Simulation summary

## the reaction NH3* → NH2* + H* on Ru(0001) precovered with 1.3 dmbd per nm², 1.59 nm² cell, dmbd: 2,3-dimethylbutadiene
rev-vdW-DF2 results
remark: this method missed its lab check on clean surfaces' barriers
activation barrier relative to the adsorbed reactant: 1.19 eV
reverse activation barrier from the separately adsorbed products: 1.39 eV

## clean TiN (100) facet, reaction Ru(tmm)(CO)3 → Ru(tmm)(CO)2* + CO* (Ru(tmm)(CO)3 = tricarbonyl(trimethylenemethane)ruthenium) at a full inhibitor layer of butanal (bound by butanal → C4H7O* + ½ H2; 5.6 per nm²), in-plane cell area 1.78 nm²
rev-vdW-DF2//r²SCAN+rVV10 results
remark: not checked against measurements; the inhibitors move aside, over an unknown barrier
energy of the adsorbed products relative to the separated reactants: 1.08 eV